Computed values

We ran r²SCAN on B substituting for C in MgZr3C2 (space group P63/mmc) (1 in 12) and found that its ΔE<sub>sub</sub> is 1.17 eV.
When an yttrium dopant on a scandium site (site 1 of 2) in Sc<sub>4</sub>CaSe<sub>5</sub> (space group C2/m) (1 in 12) is calculated with HSE06, the ΔE<sub>sub</sub> is -0.38 eV.
When a platinum dopant on a gold site in AuRu<sub>2</sub>Nb<sub>2</sub> (space group P4/mbm) (1 in 6) is calculated with HSE06, the ΔE<sub>sub</sub> is -0.74 eV.
When Te substituting for P in Ca5SbP2 (space group Fmmm) (1 in 8) is calculated with r²SCAN, the ΔE<sub>sub</sub> is 0.00 eV.
When a palladium dopant on a cobalt site in dicobalt boride (space group I4/mcm) (1 in 16) is calculated with r²SCAN (remark: doubtful), the ΔE<sub>sub</sub> is 0.96 eV.
When a sulfur dopant on an oxygen site (next to 1 Ga and 3 Sn) in GaSn<sub>2</sub>CuO<sub>4</sub> (space group C2/m) (1 in 16) is calculated with r²SCAN+rVV10, the ΔE<sub>sub</sub> is 3.35 eV.
We ran optB88-vdW on a boron dopant on an aluminum site (site 2 of 4) in ordered In<sub>0.375</sub>Ga<sub>0.125</sub>Al<sub>0.5</sub>P (space group P3m1) (1 in 12) (remark: doubtful: it includes the strain energy of another functional's geometry) and found that its ΔE<sub>sub</sub> is 2.27 eV.
We ran HSE06 on P substituting for Te (site 5 of 6) in MgCd2Te3 (space group P3m1) (1 in 18) and found that its ΔE<sub>sub</sub> is 2.43 eV.
We ran optB86b-vdW on a lead dopant on a silver site (site 2 of 4) in Cu<sub>2</sub>Ag<sub>7</sub> (space group P-3m1) (1 in 28) (remark: doubtful: it includes the strain energy of another functional's geometry) and found that its ΔE<sub>sub</sub> is 0.61 eV.
When a germanium dopant on an antimony site in RhSbSe (space group P2<sub>1</sub>3) (1 in 16) is calculated with TPSS (remark: doubtful: it includes the strain energy of another functional's geometry), the ΔE<sub>sub</sub> is 0.81 eV.
When a titanium dopant on a chromium site in CrNaRb<sub>2</sub>Cl<sub>6</sub> (space group Fm-3m) (1 in 4) is calculated with BEEF-vdW (remark: doubtful: it includes the strain energy of another functional's geometry), the ΔE<sub>sub</sub> is -1.84 eV.
When a silicon dopant on an arsenic site in Zr<sub>2</sub>ScAs (space group Cmcm) (1 in 6) is calculated with HSE06 (remark: doubtful: it includes the strain energy of another functional's geometry), the ΔE<sub>sub</sub> is 1.09 eV.